{"compound": "Zr₂N₂O", "space_group": "C2/m", "system": "(010)-oriented surface, t_film = 8.5 Å", "method": "MACE-MPA-0+D3(BJ) (machine-learned potential)", "E_surf [J/m²]": 1.5}
{"compound": "In₄AlN₃P₂", "space_group": "R3m", "system": "(11-20)-oriented surface, t_film = 5.5 Å", "method": "r2SCAN+rVV10", "E_surf [J/m²]": 0.8}
{"compound": "PtCu2Al", "space_group": "C2/m", "system": "(010) surface, 8.3 Å film", "method": "r2SCAN+D3(BJ)-ATM", "E_surf [J/m²]": 2.2}
{"compound": "Pt₂B", "space_group": "Fddd", "system": "(010)-oriented surface, t_film = 10.7 Å", "method": "r2SCAN", "E_surf [J/m²]": 1.5}
{"compound": "SrCrMn₂F₈", "space_group": "Cmmm", "system": "(100)-oriented surface, t_film = 7.0 Å", "method": "MACE-MPA-0 (machine-learned potential)", "remark": "not the ground state", "E_surf [J/m²]": 0.3}
{"compound": "Ca₂Pt₂Ge", "space_group": "Fdd2", "system": "(100)-oriented surface, t_film = 9.7 Å", "method": "MACE-MPA-0 (machine-learned potential)", "E_surf [J/m²]": 1.0}
{"compound": "Pt₄Sn", "space_group": "I4/m", "system": "(110)-oriented surface, t_film = 8.9 Å", "method": "PET-OMat-S (machine-learned potential)", "E_surf [J/m²]": 1.5}
{"compound": "CaRuIrSi2", "space_group": "I-4m2", "system": "(100) surface, 4.1 Å film", "method": "PET-OMat-S (machine-learned potential)", "E_surf [J/m²]": 1.8}
{"compound": "HfTa₅Mo₄", "space_group": "P4/mmm", "system": "(110)-oriented surface, t_film = 4.5 Å", "method": "HSE06", "remark": "doubtful: it includes the strain energy of another functional's geometry", "E_surf [J/m²]": 2.7}
{"compound": "W₂IrRh", "space_group": "I4/mmm", "system": "(100)-oriented surface, t_film = 7.7 Å", "method": "HSE06", "remark": "doubtful: it includes the strain energy of another functional's geometry", "E_surf [J/m²]": 3.7}
{"compound": "Rb₂NaIrBr₆", "space_group": "P-3m1", "system": "(10-10)-oriented surface, t_film = 6.4 Å", "method": "r2SCAN", "E_surf [J/m²]": 0.1}
{"compound": "Cu2HgSiS2Se2", "space_group": "Fmm2", "system": "(110) surface, 8.3 Å film", "method": "PBEsol+D3(BJ)", "remark": "doubtful: it includes the strain energy of another functional's geometry", "E_surf [J/m²]": 0.9}
{"compound": "UBi₂O₆", "space_group": "P-3m1", "system": "(11-20)-oriented surface, t_film = 7.7 Å", "method": "HSE06", "E_surf [J/m²]": 0.3}
{"compound": "RhCo₃", "space_group": "P6₃/mmc", "system": "(0001)-oriented surface, t_film = 8.1 Å", "method": "PBEsol", "E_surf [J/m²]": 2.4}
{"compound": "InSbTe₄", "space_group": "C2/m", "system": "(010)-oriented surface, t_film = 4.3 Å", "method": "PBEsol", "E_surf [J/m²]": 0.3}
{"compound": "CoPt₂", "space_group": "P-62m", "system": "(10-10)-oriented surface, t_film = 6.3 Å", "method": "HSE06", "remark": "doubtful: it includes the strain energy of another functional's geometry", "E_surf [J/m²]": 1.4}
{"compound": "BaSr₄Ca₈", "space_group": "C2/m", "system": "(110)-oriented surface, t_film = 15.5 Å", "method": "PBEsol", "E_surf [J/m²]": 0.5}
{"compound": "HfAuCuIn", "space_group": "F-43m", "system": "(110)-oriented surface, t_film = 4.6 Å", "method": "r2SCAN+SOC", "remark": "doubtful: it includes the strain energy of another functional's geometry", "E_surf [J/m²]": 1.2}
{"compound": "SrPd₅Bi₂", "space_group": "Immm", "system": "(001)-oriented surface, t_film = 5.7 Å", "method": "MACE-MPA-0 (machine-learned potential)", "E_surf [J/m²]": 0.8}
{"compound": "NbCrSi", "space_group": "P-62m", "system": "(10-10)-oriented surface, t_film = 5.7 Å", "method": "r2SCAN", "remark": "doubtful", "E_surf [J/m²]": 2.6}
{"compound": "YZr₂N₃", "space_group": "P-3m1", "system": "(11-20)-oriented surface, t_film = 9.8 Å", "method": "BEEF-vdW", "remark": "doubtful: it includes the strain energy of another functional's geometry", "E_surf [J/m²]": 2.5}
{"compound": "Mn₂Ta₂O₇", "space_group": "C2/m", "system": "(010)-oriented surface, t_film = 8.9 Å", "method": "PBEsol", "remark": "not the ground state", "E_surf [J/m²]": 0.6}
{"compound": "HfSnS₃Se", "space_group": "Imm2", "system": "(110)-oriented surface, t_film = 10.4 Å", "method": "r2SCAN+SOC", "remark": "doubtful: it includes the strain energy of another functional's geometry", "E_surf [J/m²]": 0.4}
{"compound": "ScNiCu", "space_group": "Cmcm", "system": "(100)-oriented surface, t_film = 7.9 Å", "method": "PET-OMat-S (machine-learned potential)", "E_surf [J/m²]": 1.6}